Calculated properties

4H-SiC in P63mc, #186, In_C, 4H polytype, C(h) site, q = -1, no phonon-carrier scattering, directionally averaged
functional: HSE06 (partly with r2SCAN force constants) + T-matrix and Boltzmann transport
remark: the same calculation in r2SCAN missed its lab check on dopants that give free carriers; the defect's scattering is probably a little low; from a small supercell, whose images affect the defect strongly
defect concentration nd that lowers κL by 10% at 300 K: 1.2e+18 cm⁻³
defect concentration nd that lowers κL by 50% at 300 K: 3e+19 cm⁻³